Calculated properties

1. α-quartz GeO2 in P3121, F migration by the vacancy mechanism, path: the lowest for long-range travel, on O's site, paired with a vacancy of O, charge +1: r2SCAN (remark: a rival form or path lies close; not checked against measurements) migration barrier at a hydrostatic volume change of -1.5% 3.364 eV, migration barrier at a hydrostatic volume change of +1.5% 3.421 eV, migration barrier at -2% biaxial strain in the (001) plane 3.361 eV, migration barrier at +2% biaxial strain in the (001) plane 3.417 eV, migration barrier at -1% strain under uniaxial stress along [100] in the most favourable orientation 3.377 eV, migration barrier at +1% strain under uniaxial stress along [100] in the most favourable orientation 3.387 eV
2. alpha-Al2O3, C–vacancy pair moving on the O sublattice, path: the lowest for long-range travel, charge 0: r2SCAN (remark: a rival form or path lies close; not checked against measurements) migration barrier at a hydrostatic volume change of -1.5% 3.051 eV, migration barrier at a hydrostatic volume change of +1.5% 2.857 eV, migration barrier at -2% biaxial strain in the (001) plane 3.793 eV, migration barrier at +2% biaxial strain in the (001) plane 2.221 eV, migration barrier at -1% strain under uniaxial stress along [100] in the most favourable orientation 3.028 eV, migration barrier at +1% strain under uniaxial stress along [100] in the most favourable orientation 2.800 eV
3. orthorhombic NiSi in Pnma, W–vacancy pair moving on the Ni sublattice, path: the lowest for long-range travel along one line: PBEsol (remark: a rival form or path lies close; not checked against measurements) migration barrier at a hydrostatic volume change of -1.5% 1.802 eV, migration barrier at a hydrostatic volume change of +1.5% 1.939 eV, migration barrier at -2% biaxial strain in the (001) plane 2.261 eV, migration barrier at +2% biaxial strain in the (001) plane 1.522 eV, migration barrier at -1% strain under uniaxial stress along [100] 1.814 eV, migration barrier at +1% strain under uniaxial stress along [100] 1.929 eV
4. Si, interstitial Co diffusion, path: the lowest for long-range travel, charge +1: r2SCAN (remark: this method missed its lab check) migration barrier at a hydrostatic volume change of -1.5% 0.672 eV, migration barrier at a hydrostatic volume change of +1.5% 0.595 eV, migration barrier at -2% biaxial strain in the (001) plane in the most favourable orientation 0.661 eV, migration barrier at +2% biaxial strain in the (001) plane in the most favourable orientation 0.538 eV, migration barrier at -1% strain under uniaxial stress along [110] in the most favourable orientation 0.640 eV, migration barrier at +1% strain under uniaxial stress along [110] in the most favourable orientation 0.599 eV